DFT results

r2SCAN run on alpha-Al2O3 (space group R-3c), Hf_{Al}–Hf_{Al} center, net charge -2 e finished: Bader effective charge of an individual O atom at a distance of 1.5 Å from the defect center = -1.51 e, average Bader charge of 2 O atoms 2.4 Å from the defect center = -1.61 e, Bader effective charge of an individual Al atom at a distance of 2.4 Å from the defect center = 1.74 e, Bader effective charge of an individual O atom at a distance of 2.5 Å from the defect center = -1.62 e, Bader effective charge of an individual O atom at a distance of 2.6 Å from the defect center = -1.64 e, Bader effective charge of an individual Al atom at a distance of 2.8 Å from the defect center = 2.51 e